Simulation summary

## ZnSc2O4 spinel
DFT (PBE) results
highest zone-centre vibration of the computed cell: 601.6 cm⁻¹
Poisson's ratio (Hill average): 0.284
longitudinal speed of sound in a polycrystal: 7.610 km/s
transverse speed of sound in a polycrystal: 4.180 km/s
elastic Debye temperature: 603.1 K

## PtSSe (space group C2/m), neutral Se vacancy, 36-atom cell, from the pure elements
PET-MAD-S 1.6 (machine-learned potential) results
remark: doubtful: it includes the strain energy of another functional's geometry
defect formation energy: 1.80 eV